Computed values

With r²SCAN+SOC, we obtain for SnInSb (112̄0) (space group P3m1) (8.6 Å thick film) an E_vac − EF of 4.24 eV.

With r²SCAN+rVV10, we obtain for the (100) surface of Ir4Ni5 (space group I4/mmm) (7.8 Å film) an E_vac − EF of 4.53 eV.

With DFT (r2SCAN), we obtain for Al₂GaCuIr₂Ti₃ (010) (space group Amm2) (18.6 Å thick film) an E_vac − EF of 4.42 eV.

With DFT (r2SCAN), we obtain for PdTiGe (112̄0) (space group P6̄m2) (10.6 Å thick film) an E_vac − EF of 4.40 eV.

With MS1, we obtain for BiMg₂N (112̄0) (space group R3̄m) (9.9 Å thick film) an E_vac − EF of 4.04 eV.

Calculations on the (110) surface of HfNbMn2 (space group P4/mmm) (4.3 Å film) with MVS (remark: doubtful) yield an E_vac − EF of 4.36 eV.

Calculations on a slab cut parallel to the (001) plane of RhIr₂ (~11 Å thick) with DFT (LDA) yield an E_vac − EF of 5.68 eV.

With hybrid DFT (HSE06), we obtain for a slab cut parallel to the (010) plane of Ni₂PdP (around 8 Å in thickness, indices relative to the ordered structure's axes, outermost Pd exchanged for Rh) an E_vac − EF of 4.54 eV.

With DFT (r2SCAN), we obtain for HgSr₂Ge (110) (space group Fm3̄m) (13.6 Å thick film) an E_vac − EF of 2.98 eV.

Calculations on the (11-20) surface of CuGeAsSe (space group R3m) (5.9 Å film) with DFT-PBEsol yield an E_vac − EF of 5.13 eV.

Calculations on a (10-10) film of Fe2Ge (about 11 Å thick, with Pt for the outermost Fe) with BLYP yield an E_vac − EF of 4.60 eV.

Calculations on the (110) surface of Fe5CoPt4 (space group Pmmm) (6.5 Å film) with DFT (r2SCAN) (remark: doubtful: this method may have relaxed the cell to another structure than the given one) yield an E_vac − EF of 4.79 eV.

With DFT-PBEsol, we obtain for TiBaH₄ (112̄0) (space group R3̄m) (5.2 Å thick film) an E_vac − EF of 2.00 eV.

Calculations on L12 Pd₃Fe (311) (space group Pm3̄m) (4.6 Å thick film) with HSE03 (remark: doubtful: the cells may be in different spin or electronic states, so their differences needn't come from the stated change) yield an E_vac − EF of 4.70 eV.

Calculations on a slab cut parallel to the (101̄0) plane of Zn₂Ni₂NbTi (t ≈ 15 Å, outermost Ni atoms replaced with Pd) with DFT-PBEsol yield an E_vac − EF of 4.81 eV.

Calculations on Al₃Cu₂NiZr₃ (101̄0) (space group P6̄2m) (16.9 Å thick film) with DFT (LDA) yield an E_vac − EF of 3.65 eV.

Calculations on Cd₂NaKSb₂ (112̄0) (space group P3̄m1) (7.2 Å thick film) with DFT (LDA) yield an E_vac − EF of 4.13 eV.

Calculations on the (100) surface of Nb2Fe (space group I4/mmm) (7.8 Å film) with vdW-DF-C09 (remark: doubtful) yield an E_vac − EF of 3.50 eV.

With optB86b-vdW, we obtain for the (101) surface of BaPd4Ge4 (space group I4/m) (8.3 Å film) an E_vac − EF of 3.22 eV.

Calculations on bromine replacing sulfur (Br_{S}) in a sheet of HfSTe (25% Br-doped) with DFT (r2SCAN) (remark: doubtful) yield an E_vac − EF of 4.42 eV.

Calculations on AlCuIrZr (110) (space group F4̄3m) (6.6 Å thick film) with DFT-PBEsol yield an E_vac − EF of 4.02 eV.

With HSE12s, we obtain for the (010) surface of Ti2Nb2In (space group C2/m) (11.1 Å film) an E_vac − EF of 4.10 eV.

With DFT-PBEsol, we obtain for Sc₃Te₂Se₂ (110) (space group C2/m) (11.1 Å thick film) an E_vac − EF of 4.26 eV.

With SOGGA, we obtain for Bi₂NiO₆ (001) (space group P4₂/mnm) (4.9 Å thick film) an E_vac − EF of 5.11 eV.